DFT results

- Al₂Ga₅P₄Sb₃ (R3m, No. 160), -2.4% biaxial strain in the (10-10) plane: PET-OMAD-S (machine-learned potential) strain energy per atom 10.51 meV atom⁻¹, average in-plane stress (tensile positive) -2.992 GPa
- CuAuK₂Se₂ (C2/m, No. 12), +0.75% biaxial strain in the (010) plane: MACE-MPA-0 (machine-learned potential) strain energy per atom 0.533 meV atom⁻¹, average in-plane stress (tensile positive) 0.344 GPa
- BiCr₂Te₆ (P3̄1m, No. 162): DFT-LDA DOS within ~0.2 eV of EF 0.526 states/eV per atom, near-EF spin polarization -1.70 %, max. atomic spin moment ms 2.276 μB
- Pb₄CdS₄Se (R3m, No. 160): PET-OMAD-S (machine-learned potential) lowest optical phonon frequency at Γ (imaginary shown as negative) 33.25 cm-1